Computed values

rhombohedral CoGa4Ru2Y (space group R-3m, #166) by r2SCAN → magnetic moment 0.00 Bohr magnetons per atom
orthorhombic Cu2O3Zn (space group Pmmn, #59) by r2SCAN → magnetic moment 0.00 Bohr magnetons per atom